crystal; space group; system; functional; remark; result
Li2S (lithium sulfide); Fm-3m; at 4 GPa; PBE0; -; calculated direct gap E_g,dir 6.493 eV
CuSbBr4; -; sheet; AM05; -; calculated E_gap 0.53 eV
alpha-nickel(II) sulfide; -; +1.2% biaxial strain in the (0001) plane; DFT-PBEsol; -; ε_⊥ (normal to the (0001) plane) -1.080 %
ordered AlSe0.5S0.5; R3m; on the lattice of Ga2SeS; DFT (LDA); -; calculated E_gap 0.98 eV
Sr2ZrMnO6; P4/mmm; -; PET-OMat-S (machine-learned potential); "not the ground state; without LO-TO splitting"; maximum zone-center phonon frequency (no LO-TO splitting) 739 cm-1
AgTl; P4/mmm; on the lattice of AgCd; DFT (LDA); -; "elastic tensor component C33 193.5 GPa; elastic tensor component C44 25.88 GPa; isotropic Poisson ratio (VRH) 0.463; polycrystalline longitudinal sound velocity 3.471 km/s; aggregate shear-wave velocity V_S 0.915 km/s; elastic-constant Debye temperature T_D 120.0 K"
Hf3MoN2; Cc; -; DFT (LDA); -; average DOS within approximately ±0.4 eV of the Fermi level 0.436 states/eV per atom
RhPtCuAl; F-43m; at 6 GPa; WC; -; "average DOS within approximately ±0.2 eV of the Fermi level 0.682 states/eV per atom; average band velocity magnitude at E_F 4.027 10⁵ m/s"
MnSe (manganese selenide); -; 2D form; DFT-PBE; not the ground state; "average distance from each atom to its closest neighbor 2.381 angstrom; z_max − z_min of the atomic positions 3.128 angstrom; unit cell dimension a 3.592 angstrom; mean bond length between the Mn site and its 8 nearest neighbours 2.460 angstrom"
ordered Hf0.5Zr0.5; P-6m2; -; DFT-r2SCAN; -; mean atomic volume 22.8 A^3/atom
PbSnF4 (lead tin fluoride); C2221; +2% biaxial strain in the (010) plane; PET-OMAD-S (machine-learned potential); -; mean atomic volume 18.2 A^3/atom
Nb3VSe4Te4; P3m1; +3% biaxial strain in the (10-10) plane; PBE+D3(BJ); -; "largest local magnetic moment (spin contribution) 0.830 μB; ΔE vs. the undeformed cell 10.34 meV per atom; mean in-plane stress (negative in compression) 2.398 GPa"